Computed values

At the r²SCAN+U level, hexagonal TiV₂O₄ (P6₃mc, hexagonal) shows a density ρ of 4.51 g cm⁻³ and a signed distance to the hull of all other phases (positive above) of 46 meV/atom. According to r²SCAN+U, tetragonal Mg₄NiO₅ (I4/m, tetragonal) has a density ρ of 4.23 g cm⁻³ and a signed distance to the hull of all other phases (positive above) of 3 meV/atom. At the r2SCAN level, Cs2BeO2 (I4/mmm) shows a density ρ of 4.18 g cm⁻³ and an E_coh per atom of 4.03 eV per atom. At the r2SCAN level, triclinic YNb₃C₃ (P1, triclinic) shows a density ρ of 6.87 g cm⁻³, a signed distance to the hull of all other phases (positive above) of 13 meV/atom, an E_coh per atom of 7.23 eV per atom and a DOS at EF of 0.29 per eV per atom. According to r2SCAN, monoclinic WIr₃Si₄ (P2₁/m, monoclinic) has a density ρ of 12.84 g cm⁻³, an E_coh per atom of 6.59 eV per atom and a DOS at EF of 0.328 per eV per atom. At the r²SCAN+U level, Cu2O (Pn-3m) shows a density ρ of 6.21 g cm⁻³. Experiment gives it a density of 6 g/cm³ (cubic, 298 K). At the r2SCAN level, rhombohedral ScInF₆ (R3̄, rhombohedral) shows a density ρ of 3.72 g cm⁻³, a signed distance to the hull of all other phases (positive above) of 1 meV/atom and an E_coh per atom of 4.99 eV per atom. At the r²SCAN+rVV10 level, monoclinic LaYHfSe₅ (P2₁/c, monoclinic) shows a density ρ of 6.98 g cm⁻³, a signed distance to the hull of all other phases (positive above) of 16 meV/atom and an E_coh per atom of 5.60 eV per atom. According to r²SCAN+rVV10, trigonal NbMn₂C₂ (P3̄, trigonal) has a density ρ of 6.94 g cm⁻³, a signed distance to the hull of all other phases (positive above) of 342 meV/atom, an E_coh per atom of 5.81 eV per atom and a DOS at EF of 0.46 per eV per atom. At the r²SCAN+rVV10 level, monoclinic AuSn₂SiAs₃ (Pc, monoclinic) shows a density ρ of 6.82 g cm⁻³, a signed distance to the hull of all other phases (positive above) of 73 meV/atom, an E_coh per atom of 3.58 eV per atom and a DOS at EF of 0.26 per eV per atom. According to r2SCAN, tetragonal MnSiO₄ (I4₁md, tetragonal) has a density ρ of 4.80 g cm⁻³, a signed distance to the hull of all other phases (positive above) of 91 meV/atom and an E_coh per atom of 5.63 eV per atom. According to r2SCAN, Ba2HfNbTe6 (P1) has a density ρ of 5.98 g cm⁻³, a signed distance to the hull of all other phases (positive above) of 63 meV/atom, an E_coh per atom of 4.30 eV per atom and a DOS at EF of 0.16 per eV per atom. At the r2SCAN level, trigonal Rb₂PtHg (P3̄m1, trigonal) shows a density ρ of 6.26 g cm⁻³, a signed distance to the hull of all other phases (positive above) of 10 meV/atom, an E_coh per atom of 2.12 eV per atom and a DOS at EF of 0.33 per eV per atom. According to r2SCAN, triclinic TaFeAl₂ (P1̄, triclinic) has a density ρ of 8.32 g cm⁻³, a signed distance to the hull of all other phases (positive above) of 101 meV/atom, an E_coh per atom of 5.19 eV per atom and a DOS at EF of 0.39 per eV per atom. According to r2SCAN, triclinic InMo₃N₅ (P1̄, triclinic) has a density ρ of 7.10 g cm⁻³, a signed distance to the hull of all other phases (positive above) of 61 meV/atom, an E_coh per atom of 5.20 eV per atom and a DOS at EF of 0.19 per eV per atom. According to r²SCAN+rVV10, monoclinic Hf₃Te₅ (C2/m, monoclinic) (no spin) has a density ρ of 8.49 g cm⁻³, an E_coh per atom of 4.97 eV per atom and a DOS at EF of 0.362 per eV per atom. According to r2SCAN, orthorhombic TaGe₉ (Cmcm, orthorhombic) has a density ρ of 6.39 g cm⁻³, a signed distance to the hull of all other phases (positive above) of 73 meV/atom, an E_coh per atom of 4.28 eV per atom and a DOS at EF of 0.12 per eV per atom. According to r²SCAN+rVV10, trigonal Sc₂Sn₃N₄ (P3m1, trigonal) has a density ρ of 6.15 g cm⁻³, a signed distance to the hull of all other phases (positive above) of 105 meV/atom, an E_coh per atom of 5.13 eV per atom and a DOS at EF of 0.11 per eV per atom. At the r2SCAN level, tetragonal Lu₂Ta₅V₃Fe₂₀ (I4̄m2, tetragonal) shows a density ρ of 10.22 g cm⁻³, an E_coh per atom of 5.23 eV per atom and a DOS at EF of 0.867 per eV per atom. According to r²SCAN+rVV10, tetragonal PdHg₂ (P4/mmm, tetragonal) has a density ρ of 12.92 g cm⁻³, an E_coh per atom of 2.15 eV per atom and a DOS at EF of 0.469 per eV per atom. According to r²SCAN+rVV10, Ru2VO7 (Pnma) has a density ρ of 5.37 g cm⁻³, a signed distance to the hull of all other phases (positive above) of 46 meV/atom, an E_coh per atom of 5.40 eV per atom and a DOS at EF of 0.15 per eV per atom. At the r²SCAN+rVV10 level, monoclinic ZrWS₅ (P2₁/m, monoclinic) shows a density ρ of 5.01 g cm⁻³, an E_coh per atom of 5.33 eV per atom and a DOS at EF of 0.104 per eV per atom. At the r²SCAN+rVV10 level, Y2Co2Se5 (Immm) shows a density ρ of 5.45 g cm⁻³, a signed distance to the hull of all other phases (positive above) of 100 meV/atom, an E_coh per atom of 4.83 eV per atom and a DOS at EF of 0.06 per eV per atom. At the r2SCAN level, triclinic copper zirconate (P1̄, triclinic) shows a density ρ of 5.89 g cm⁻³, a signed distance to the hull of all other phases (positive above) of 70 meV/atom and an E_coh per atom of 6.10 eV per atom. At the r2SCAN level, monoclinic ScMg₂Si₂ (C2/m, monoclinic) shows a density ρ of 2.40 g cm⁻³, a signed distance to the hull of all other phases (positive above) of 237 meV/atom, an E_coh per atom of 3.59 eV per atom and a DOS at EF of 0.20 per eV per atom. According to r²SCAN+rVV10, monoclinic AgBi₂Te₄ (Pm, monoclinic) has a density ρ of 7.75 g cm⁻³, an E_coh per atom of 2.81 eV per atom and a DOS at EF of 0.043 per eV per atom. At the r2SCAN level, MnCoGe (P63mc) shows a density ρ of 8.05 g cm⁻³, an E_coh per atom of 4.12 eV per atom and a DOS at EF of 0.352 per eV per atom. According to r²SCAN+U, monoclinic MgFe₄O₅ (C2/m, monoclinic) has a density ρ of 5.40 g cm⁻³ and a signed distance to the hull of all other phases (positive above) of 25 meV/atom. At the r²SCAN+U level, orthorhombic Ti₂GeO₃ (Imm2, orthorhombic) shows a density ρ of 4.60 g cm⁻³, a signed distance to the hull of all other phases (positive above) of 157 meV/atom and a DOS at EF of 0.06 per eV per atom. At the r2SCAN level, triclinic BaFeTe₃ (P1, triclinic) shows a density ρ of 5.45 g cm⁻³, a signed distance to the hull of all other phases (positive above) of 49 meV/atom, an E_coh per atom of 3.57 eV per atom and a DOS at EF of 0.21 per eV per atom. At the r2SCAN level, Ag2OF (P2/m) shows a density ρ of 7.33 g cm⁻³, a signed distance to the hull of all other phases (positive above) of 17 meV/atom, an E_coh per atom of 3.01 eV per atom and a DOS at EF of 0.07 per eV per atom. At the r2SCAN level, Cr2Mn3H5 (I4/mmm) shows a density ρ of 6.42 g cm⁻³, an E_coh per atom of 2.84 eV per atom and a DOS at EF of 0.332 per eV per atom.